1. wurtzite AlN (P6_3mc), Ca on the Al site complexed with S on the N site, charge +1, spin 1/2, about Cs symmetry, nucleus: Ca with 4 N at 2.16 to 2.47 Å and 1 S at 2.47 Å, part of the defect, 2.18 Å from the atom with the most spin: DD-PBE0 on HSE06 geometries calcium-43 NQCC 3.54 MHz, Voronoi spin population of the atom 0.046 electrons
2. baddeleyite-type HfO2, Ca on the Hf site complexed with N on the O site, charge +2, spin 1/2, on the O site with 3 Hf at a mean 2.08 Å, about C1 symmetry, nucleus: Ca with 6 O at 2.11 to 2.32 Å and 1 N at 2.49 Å, part of the defect, 2.49 Å from the atom with the most spin: DFT-HSE06 calcium-43 NQCC -6.50 MHz, asymmetry of the EFG tensor 0.35, Voronoi spin population of the atom 0.001 electrons, s-orbital spin population in the atom's PAW sphere 0.001 electrons, Nd↑ − Nd↓ in the atom's PAW sphere -0.002 electrons